Simulation summary

FeNbO2F4 in No. 147 was studied in r2SCAN+U+rVV10, where its calculated energy band gap equals 2.83 eV.
BaVO3 in No. 194 was studied in DFT-r2SCAN, where its maximum local magnetic moment equals 0.84 μB, its net magnetization equals 0.18 T, its magnitude of the spin polarization at the Fermi level equals 100 % and its FM stabilisation energy against the most favourable competing order equals 33 meV per magnetic atom.
HfInBiSe in No. 1 was studied in r2SCAN+rVV10, where its formation energy from the elements equals -0.65 eV per atom.
Within DFT-r2SCAN, ZrTi3Mn8 in No. 156 is found to have a shear modulus G of 88 GPa and a Young's modulus of 196 GPa.
Ca2MnAl3 in R-3m was studied in DFT-r2SCAN, where its calculated energy band gap equals 0.00 eV.
PdTe4 in P4/mmm was studied in r2SCAN+rVV10, where its average volume per atom equals 28.4 Å3/atom.
Within DFT-r2SCAN, TiCr4B10 in P-6m2 is found to have a bulk modulus B_0 of 260 GPa.
Pb2Au4O8(O2) in C2/m was studied in r2SCAN+rVV10, where its magnetic moment per atom equals 0.00 μB per atom.
Within r2SCAN+U, ZnSc2CrO6 in No. 26 (remark: the magnetic order is undecided) is found to have a magnetic moment per atom of 0.20 μB per atom.
Within r2SCAN+U+rVV10, TiSO4 in P-42m is found to have an average volume per atom of 14.9 Å3/atom.
Within DFT-r2SCAN, Na2W4O13 in No. 2 is found to have an energy above the convex hull of competing phases of 76 meV/atom.
Within DFT-r2SCAN, CaCl2F8 in No. 97 is found to have a shear modulus G of 16 GPa and a Young's modulus of 43 GPa.
TaNi4CuZn3Ga in No. 160 was studied in DFT-r2SCAN, where its average volume per atom equals 12.4 Å3/atom.
Within r2SCAN+rVV10, CuAgBi in No. 2 is found to have a D_calc of 9.87 g/cm^3, an energy above the convex hull of competing phases of 49 meV/atom, an atomisation energy per atom of 3.23 eV per atom and a D(E_F) of 0.27 per eV per atom.
ScTi2Mn in No. 129 was studied in DFT-r2SCAN, where its calculated energy band gap equals 0.00 eV.
Within DFT-r2SCAN, Ni3Pd13Te2 in No. 150 is found to have a formation energy from the elements of -0.09 eV per atom.
Sc2Tc2O7 in No. 227 was studied in DFT-r2SCAN, where its energy by which the lowest altermagnetic ordering is favored over its best non-AM competitor equals -5.4 meV per magnetic atom.
Within r2SCAN+rVV10, GeO in No. 31 (no spin) is found to have a formation energy from the elements of -1.22 eV per atom. In the lab, GeO (phase not stated) shows a formation enthalpy of -261.9 kJ/mol (298.15 K, brown form).
Within r2SCAN+rVV10, NiTe in P4/nmm is found to have a formation energy from the elements of -0.16 eV per atom. Experiment gives NiTe (P63/mmc) a formation enthalpy of -38 kJ/mol (298 K).
Within r2SCAN+rVV10, Y2GeTe4 in No. 8 is found to have an average volume per atom of 32.5 Å3/atom.
Ti8O13 in R-3 was studied in r2SCAN+U, where its maximum local magnetic moment equals 0.63 μB, its net magnetization equals 0.00 T and its FM stabilisation energy against the most favourable competing order equals -7 meV per magnetic atom.
low clinoenstatite MgSiO3 was studied in derived from the RPA on the volume (on r2SCAN's orbitals), where its theoretical density from the RPA equilibrium volume equals 3.21 g/cm^3. Experiment gives MgSiO3 (P21/c) a density of 3.19 g/cm³ (clinoenstatite).
K2Ag4Te2Se in No. 12 was studied in DFT-HSE06, where its calculated E_g^dir equals 0.56 eV and its calculated band gap with SOC equals 0.50 eV.
Within r2SCAN+rVV10, Sc2VTe5 in No. 12 is found to have an average volume per atom of 28.5 Å3/atom.